Calculated properties

Crystal & Space group & Functional & Result \\
\hline
BaCa2AgF8 & P-1 & DFT-r2SCAN & B/G ratio 2.29; compressional wave velocity 4.64 km/s; vt 2.44 km/s; average sound velocity 2.72 km/s; Debye temperature (ΘD) 327 K; amorphous limit of the lattice thermal conductivity 0.86 W/(m K) \\
AlCTaZr & P-6m2 & DFT-r2SCAN & electron occupation of the 4d subshell per zirconium atom 3.0; occupied Zr 4d band center relative to the Fermi level -2.74 eV; electron occupation of the 5d subshell per tantalum atom 3.9; occupied Ta 5d band center relative to the Fermi level -3.26 eV; electron occupation of the 3p subshell per aluminum atom 2.2; occupied Al 3p band center relative to the Fermi level -2.78 eV \\
SbSc2Si & Cmcm & DFT-r2SCAN & average Bader volume of Sc 12.1 Å^3; average Bader volume of Si 26.8 Å^3; average Bader volume of Sb 35.8 Å^3 \\
MnS4Ti & P2/m & r²SCAN+rVV10 & average Bader volume of Mn 9.0 Å^3; average Bader volume of Ti 8.6 Å^3; average Bader volume of S 23.7 Å^3 \\